Formula; Space group; Case; Functional; Remark; Result
hydroxylated (101) face of α-cristobalite SiO2 with 4.9 OH nm⁻² present as single silanols; -; band of the O-H stretch of OH bonded to Si (one mode per cell) at the reacting site before the step Hf-O-H* + HfCl4 → Hf-O-HfCl3* + HCl (earlier: HfCl4 binds at O-H and loses Cl as HCl, then H2O replaces the grafted group's Cl with OH, releasing HCl (three times)), in-plane cell area of 1.6 nm²; rev-vdW-DF2; such values missed their lab check in r2SCAN+rVV10; harmonic wavenumber 3654 cm-1
2H-WSe2; P63/mmc; Cl on Se's site next to N on Se's site, 2H polytype, at the measured lattice, charge 0, C3v symmetry, local vibrational mode: the 3rd highest of 3, mostly of atoms other than the defect's N and Cl, in a phonon gap; PBEsol; its lab check passed, but had no case like this; harmonic wavenumber 166 cm-1
Si(110) with adsorbed H covering the rest of the surface; -; band of the antisymmetric Si-H stretch of SiH3 bonded to Si (one mode per cell) at the reacting site after the step Si2H6(g) → SiH3* + SiH3* (at two bonded surface atoms (bare Si and bare Ge)), in-plane cell area of 1.3 nm²; r²SCAN+rVV10; the product may have lower forms; "harmonic wavenumber 2200 cm-1; anharmonic wavenumber (Morse estimate) 2123 cm-1; harmonic wavenumber with D in place of H 1589 cm-1"
hydroxylated α-Al2O3(0001), with 15.3 bridging OH per nm²; -; "band of the bend of OH bonded to two Al (the highest in wavenumber of 3 such; one mode per cell) at the reacting site before the step O-SiMe3* + Al2Me6 → O-Al2Me5* + SiMe4 (earlier: SiMe3(NMe2) binds at O-H and loses NMe2 as HNMe2), 1.4 nm² cell"; rev-vdW-DF2; such values missed their lab check in r2SCAN+rVV10; harmonic wavenumber 946 cm-1
zinc-blende GaAs; F-43m; interstitial C, charge +1, C2v symmetry, local vibrational mode: the highest of 2, mainly a stretch of Ga-C; r2SCAN; -; "harmonic wavenumber 759 cm-1; harmonic wavenumber (64-site cell, one k-point) 751 cm-1; harmonic wavenumber (¹³C in place of ¹²C at the defect's C) 732 cm-1"
(0001)-oriented β-Si3N4 with 6.0 NH2 and 6.0 NH surface species per nm²; -; "band of the skeletal bend at Ru bonded to six C and N (mixed with the skeletal bend at C bonded to O and Ru; skeletal bend at CH bonded to two C and Ru; one mode per cell) at the reacting site after the step Ru(chd)(CO)3 → Ru(chd)(CO)2* + CO (chd = 1,3-cyclohexadiene), in-plane cell area of 1.5 nm²"; r²SCAN+rVV10; "such values missed their lab check in r2SCAN+rVV10; the product may have lower forms; less sure, as it couples to atoms that were held"; harmonic wavenumber 631 cm-1
orthorhombic HfO2 (hafnium dioxide); No. 29; Mg-H pair (Mg_Hf–H_i), charge -1, C1 symmetry, local vibrational mode: the highest of 2, mainly a stretch of O-H; r2SCAN; -; "harmonic wavenumber 3646 cm-1; harmonic wavenumber (D in place of the defect's H) 2650 cm-1; harmonic wavenumber (¹⁸O in place of ¹⁶O at an O 0.97 Å from the defect's H) 3635 cm-1"
amorphous InGaZnO4 surface with 6.9 OH groups per nm²; -; "band of the Ga-O stretch of OH bonded to Ga (one mode per cell) at the reacting site before the step O-H* + O-Si(SiCl3)Cl2* → (O)2Si(SiCl3)Cl* + HCl (earlier: Si2Cl6 binds at O-H and loses Cl as HCl; SiCl3 = trichlorosilyl), in-plane cell area of 1.2 nm²"; r²SCAN+rVV10; "such values missed their lab check in r2SCAN+rVV10; one small patch, and a learned potential made the glass"; "harmonic wavenumber 632 cm-1; harmonic wavenumber with D in place of H 599 cm-1"
clean Ir(111); -; "band of the antisymmetric C-H stretch of CH3 bonded to N (the 2nd highest in wavenumber of 3 such; 8 modes per cell) at the reacting site after the step Hf(NMe2)4 → Hf(NMe2)3* + NMe2*, in-plane cell area of 1.0 nm²"; PBEsol; "such values missed their lab check in r2SCAN+rVV10; the product may have lower forms"; harmonic wavenumber (intensity-weighted mean) 2943 cm-1
tungstenite (tungsten disulphide); No. 194; Mo-H pair (Mo_W–H_i), 2H polytype, at the measured lattice, charge +1, Cs symmetry, local vibrational mode: the 3rd highest of 5; RPBE; -; harmonic wavenumber 660 cm-1
bare Rh(111); -; band of the umbrella of CH3 bonded to two Rh (one mode per cell) at the reacting site before the step Me* + H* → CH4 (earlier: CH4 dissociates at a bond to H), 1.0 nm² cell; rev-vdW-DF2; such values missed their lab check in r2SCAN+rVV10; harmonic wavenumber 1246 cm-1
alpha-gallium(III) nitride; -; P-Be pair (P_N–Be_i), charge +2, Cs symmetry, local vibrational mode: the 5th highest of 6, in a phonon gap; r2SCAN; its lab check passed, but had no case like this; harmonic wavenumber 452 cm-1
wurtzite aluminium nitride; No. 186; Ga-N pair (Ga_Al–N_i), charge +3, C1 symmetry, local vibrational mode: the only one, mainly a stretch of N-N; RPBE at r²SCAN's lattice; the structure may be metastable in r2SCAN; harmonic wavenumber 2035 cm-1
clean Ru(0001); -; "band of the skeletal bend at CH bonded to two C and Ru (mixed with the skeletal bend at Ru bonded to two C and 9 Ru; bend of CH bonded to two C and Ru; the higher in wavenumber of 2 such; one mode per cell) at the reacting site before the step C5H5* → C5H4* + H* (earlier: Cp is adsorbed alone), in-plane cell area of 1.0 nm²"; PBEsol; such values missed their lab check in r2SCAN+rVV10; harmonic wavenumber 738 cm-1
zircon-type hafnium orthosilicate; -; Al-Si pair (Al_Si–Si_Hf), charge -2, C1 symmetry, local vibrational mode: the highest of 2, in a phonon gap; r2SCAN; its lab check passed, but had no case like this; harmonic wavenumber 832 cm-1
wurtzite ZnO; P63mc; N on O's site next to Na on Zn's site, charge +2, C1 symmetry, local vibrational mode: the highest of 2, mainly a stretch of O-N; RPBE at r²SCAN's lattice; its lab check passed, but had no case like this; harmonic wavenumber 1401 cm-1
hexagonal lanthanum(III) oxide; -; La-site Al (Al_La), charge +1, C1 but nearly Cs symmetry, local vibrational mode: the 4th highest of 4; r2SCAN; its lab check passed, but had no case like this; harmonic wavenumber 611 cm-1
4H-carborundum; No. 186; defect pair of a C antisite on the Si site and Si-site vanadium, 4H polytype, charge -1, C1 symmetry, local vibrational mode: the 4th highest of 5 found about its light atoms, mostly of atoms other than the defect's C, in a phonon gap; r2SCAN; "its lab check passed, but had no case like this; the defect has a further local mode, which wasn't calculated"; harmonic wavenumber 670 cm-1
zinc blende ZnSe; -; Li-Li pair (Li_Zn–Li_Zn), charge 0, Cs symmetry, local vibrational mode: the 2nd highest of 4; HSE06 at r²SCAN's lattice; -; harmonic wavenumber (64-site cell, one k-point) 425 cm-1
bare Mo(110); -; "band of the antisymmetric deformation of CH3 bonded to three Mo (the higher in wavenumber of 2 such; one mode per cell) at the reacting site after the step NMe2* → NMe* + CH3* (earlier: NMe2 is adsorbed alone), 1.1 nm² cell"; r²SCAN+rVV10; "such values missed their lab check in r2SCAN+rVV10; the product may have lower forms"; "harmonic wavenumber 1334 cm-1; harmonic wavenumber with D in place of H 966 cm-1"
zinc blende indium(III) phosphide; No. 216; C-O pair (C_P–O_P), charge 0, Cs symmetry, local vibrational mode: the highest of 6, mainly a stretch of In-C; PBEsol at r²SCAN's lattice; the structure may be metastable in r2SCAN; harmonic wavenumber (64-site cell, one k-point) 559 cm-1
monoclinic gallia; -; Be-Ca pair (Be_Ga–Ca_Ga), charge 0, at a 6-fold site of Ga and a 4-fold site of Ga, C1 symmetry, local vibrational mode: the 2nd highest of 2, shared by the defect's O and Be; r2SCAN; its lab check passed, but had no case like this; "harmonic wavenumber 880 cm-1; harmonic wavenumber (¹⁸O in place of ¹⁶O at the defect's O) 869 cm-1; harmonic wavenumber (¹⁸O in place of ¹⁶O at an O 1.51 Å from the defect's O) 866 cm-1"
monoclinic zirconium oxide; No. 14; Si-Ta pair (Si_Zr–Ta_Zr), charge +1, C1 symmetry, local vibrational mode: the highest of 2, mainly a stretch of O-Si; RPBE at r²SCAN's lattice; its lab check passed, but had no case like this; harmonic wavenumber 918 cm-1